Simulation summary

Formula & Case & Functional & Remark & ¹⁹⁷Au Fermi contact term a$_{iso}$ [MHz] & ¹⁹⁷Au anisotropic hyperfine coupling b (A$_{∥}$ = a + 2b) [MHz] \\
\hline
diamond (carbon) & Au$_{C}$, charge -1, spin 1, about C3v symmetry, nucleus: Au with 6 C at 1.89 to 2.54 Å, part of the defect and with the most spin & PBEsol on HSE06 geometries & transition-metal guests' couplings missed their lab check; the orbital term is left out, and may be large & -31.0 & -17.6 \\
elemental silicon-I & Au$_{Si}$–In$_{Si}$ center, charge 0, spin 1, about C3v symmetry, nucleus: Au with 3 Si at 2.40 to 2.41 Å and 1 In at 2.75 Å, part of the defect and with the most spin & PBEsol on HSE06 geometries & transition-metal guests' couplings missed their lab check; the ground state is unsure; the orbital term is left out, and may be large & -15.5 & -7.95 \\